Computed values

Task: estimate the HSE06+D3(BJ) result for orthorhombic CuGeO<sub>3</sub> (-1% biaxial strain in the (001) plane) (remark: not the ground state).
Answer: lowest optical phonon at the zone centre (negative if imaginary) 58.05 cm⁻¹

Q: What does DFT-PBEsol give for BaPtSnGe<sub>2</sub> [I4mm]?
A: The lowest optical phonon at the zone centre (negative if imaginary) is 73.59 cm⁻¹, the resistivity from phonons at 300 K (in the basal plane) is 15.18 μΩ cm, the resistivity from phonons at 300 K (along c) is 26.45 μΩ cm, the electron-phonon coupling constant λ is 0.376 and the electrons' mean free path at 300 K is 9.992 nm.

Q: What does DFT-PBEsol give for LaPtO<sub>4</sub> [P-1]?
A: The lowest optical phonon at the zone centre (negative if imaginary) is 37.93 cm⁻¹.

Task: estimate the DFT-PBEsol result for ordered Cs<sub>0.75</sub>Rb<sub>1.25</sub>Se [Pm] (on the lattice of Cs3Rb5Te4).
Answer: lowest optical phonon at the zone centre (negative if imaginary) 18.66 cm⁻¹

Task: estimate the DFT-PBEsol result for VSe [P6<sub>3</sub>/mmc] (-2.4% biaxial strain in the (0001) plane, other dimensions held) (remark: not the ground state).
Answer: lowest optical phonon at the zone centre (negative if imaginary) 196.3 cm⁻¹

Task: estimate the DFT-r2SCAN result for K2TeS3 [Cc].
Answer: lowest optical phonon at the zone centre (negative if imaginary) 47.52 cm⁻¹, mean electronic relative permittivity 3.655 and long-wavelength refractive index (mean over directions) 1.912

Task: estimate the PET-OMat-S (machine-learned potential) result for Co<sub>3</sub>NiMn<sub>4</sub> [Im-3m].
Answer: lowest optical phonon at the zone centre (negative if imaginary) 159.5 cm⁻¹

Task: estimate the DFT-HSE06 result for KNa<sub>2</sub>AuS<sub>2</sub> [Pnnm].
Answer: lowest optical phonon at the zone centre (negative if imaginary) 15.99 cm⁻¹

Q: What does DFT-r2SCAN give for Li<sub>2</sub>InCl<sub>3</sub> [P-4m2] (at 4 GPa)?
A: The lowest optical phonon at the zone centre (negative if imaginary) is 28.84 cm⁻¹, the mean electronic relative permittivity is 3.769, the long-wavelength refractive index (mean over directions) is 1.941 and the birefringence (extraordinary less ordinary index) is -0.174.

Task: estimate the DFT-r2SCAN result for Mg<sub>6</sub>Hf<sub>2</sub>ZrIn<sub>3</sub> [C2/m] (at 6 GPa).
Answer: lowest optical phonon at the zone centre (negative if imaginary) 83.19 cm⁻¹

Task: estimate the HSE06+D3(BJ) result for H<sub>2</sub>ScBr<sub>5</sub> [P1].
Answer: lowest optical phonon at the zone centre (negative if imaginary) 51.57 cm⁻¹

Q: What does DFT-r2SCAN give for Zr<sub>2</sub>VFe<sub>3</sub> [R-3m] (at 8 GPa) (remark: doubtful)?
A: The lowest optical phonon at the zone centre (negative if imaginary) is 164.7 cm⁻¹.